Calculated properties

| crystal | method | remark | result |
|---|---|---|---|
| elementary step CH3CH2OH* + O* → CH3CH2O* + OH* on Ru(0001) | harmonic transition-state theory on optB88-vdW//rev-vdW-DF2 | the same calculation in rev-vdW-DF2 missed its lab check on barriers | base-10 logarithm of the per-site forward rate constant in s⁻¹ at 200 °C and unit coverages 8.7; base-10 logarithm of the per-site forward rate constant in s⁻¹ at 300 °C and unit coverages 9.3; base-10 logarithm of the per-site forward rate constant in s⁻¹ at 400 °C and unit coverages 9.8; log10 of the reverse rate constant in s⁻¹ at 300 °C, per site at unit coverages 9.3 |
| CH2CH(a) → CH2C(a) + H(a) on the Mo(321) facet | harmonic transition-state theory on r2SCAN+rVV10//rev-vdW-DF2 | the same calculation in rev-vdW-DF2 missed its lab check on barriers | log₁₀ of the forward rate constant kf (s⁻¹) at 200 °C 9.8; log₁₀ of the forward rate constant kf (s⁻¹) at 300 °C 10.5; log₁₀ of the forward rate constant kf (s⁻¹) at 400 °C 10.9; log10 of the reverse rate constant in s⁻¹ at 300 °C, per site at unit coverages 4.3 |